r2SCAN ΔSCF on HSE06 geometries gives an O atom (bonded to 2 Si at 1.65 to 1.67 Å with an angle of 136°; 1.0 Å into the amorphous SiO2 from the interface at the Si face (0001) of 4H-SiC) in a stack of SiO2 on the polar faces of 4H-SiC (model 3) (remark: atoms' shifts narrowly missed their lab check; one small model of the interface) an oxygen 1s binding energy minus its average over the interior of the amorphous SiO2 layer of -0.74 eV.
r²SCAN gives Al impurity at the (11-21) symmetric tilt boundary with [1-100] tilt axis in hexagonal close-packed Ru (Ru substitutional site, 0.7 Å off the boundary plane, 1 solute/0.84 nm²) (remark: this method missed its lab check) an impurity segregation energy with respect to the substitutional position in bulk Ru (negative = attractive) of -0.57 eV.
r²SCAN gives a single N-for-O substitution in an amorphous oxide with cation composition In:Ga:Zn = 1:2:1 (charge -1, as a nitride ion, with N bonded to Ga at 1.88 Å, Ga at 1.89 Å, Zn at 2.05 Å, In at 2.11 Å) (remark: a learned potential made the glass) a highest local vibrational mode frequency of the defect (harmonic, frozen host) of 696 cm^-1 and a Bader charge on that N atom of -1.59 e.
r2SCAN+rVV10//rev-vdW-DF2 predicts that the reaction Al(CH3)2* + TaF5* → Al(CH3)2F* + TaF4* on Al-terminated Al3Ta(110) (remark: this method puts whole depositions too far uphill) has a reaction energy with each species adsorbed separately of -0.80 eV.
rev-vdW-DF2 predicts that the band of the Si-H stretch of SiH bonded to Ge and two Si (2 modes per cell) at the reacting site before the step H* + H* → H2(g) (at two bonded surface atoms (Si-H and Ge-H)) on H-covered Si(110) surface (in-plane cell area of 1.3 nm²) has a harmonic freq. (intensity-weighted avg.) of 2075 cm^-1.
rev-vdW-DF2 gives one Hf atom on free-standing pristine monolayer 1H-NbS2 (at the transition state for passing through) a deformation energy of the sheet of 6.45 eV.
rev-vdW-DF2//r2SCAN+rVV10 gives the removal of one surface atom as H2O(g) on hydroxylated wurtzite ZnO(0001) with 5.6 bridging OH per nm², after adsorbing 5.5 HCl per nm² (surface area of 1.08 nm² per cell) (remark: not checked against measurements; a rebuilt layer, which a real surface needn't reach; an upper bound; the polar slab has an unscreened field) an energy required for removal at the least strongly held site found, any ligands being taken from the surface of 1.00 eV.
CCSD(T)//ωB97X-D3(BJ) predicts that the polar dissociation of an isolated HCOCl molecule to HCO⁺ and Cl⁻ by electron impact (remark: not checked against measurements) has a 0 K thermochemical threshold energy of 8.08 eV.
harmonic transition-state theory on r2SCAN+rVV10//rev-vdW-DF2 gives dissociation of adsorbed AlFI into AlI* and F* on Al-terminated Al3Ti(110) (remark: the same calculation in rev-vdW-DF2 missed its lab check on barriers) a lg(k_fwd/s⁻¹) at 200 °C of 6.0, a lg(k_fwd/s⁻¹) at 300 °C of 7.2, a lg(k_fwd/s⁻¹) at 400 °C of 8.1 and a log10 of the reverse rate constant in s⁻¹ at 300 °C, per site at unit coverages of 11.3.
HSE06 on r2SCAN geometries gives an O atom (bonded to 2 In and 2 Ga; to 1 In and 2 Ga without the defect; 2.70 Å from the defect) at an O vacancy holding one H (charge +1; as H on metal; the missing O was bonded to 3 In and 1 Ga; nearest metals Ga at 1.8 Å, In at 2.3 Å, In at 2.4 Å, In at 2.8 Å and In at 3.7 Å) in a-InGaO (In:Ga = 3:1) (remark: such values missed their lab check; a learned potential made the glass) a C_Q(¹⁷O) of -4.14 MHz.
r2SCAN+rVV10 gives the etch step (*O)3Si(CF3) + H2O(g) → (*O)3Si(OH) + CHF3(g) (H2O replacing CF3) on hydroxylated α-cristobalite SiO2(101) (4.9 OH/nm², single silanols) (simulation cell of 1.63 nm²) a new Si-O bond length in the product of 1.63 Å.
HSE gives vanadium at the hafnium position in m-hafnium dioxide (most stable configuration of each charge state) (remark: the supercell may bias an open shell's anisotropy; not checked against measurements) a formation energy relative to the unstrained crystal at -1.5% hydrostatic volume strain, defect charge 0 of -113 meV, a formation energy relative to the unstrained crystal at +1.5% hydrostatic volume strain, defect charge 0 of 96 meV, a formation energy at -2% (001) biaxial strain relative to the unstrained crystal, q = 0 of -315 meV, a formation energy at +2% (001) biaxial strain relative to the unstrained crystal, q = 0 of 218 meV, a ΔE^f (q = 0, σ ∥ [100], ε = -1%) of -40 meV and a ΔE^f (q = 0, σ ∥ [100], ε = +1%) of 41 meV.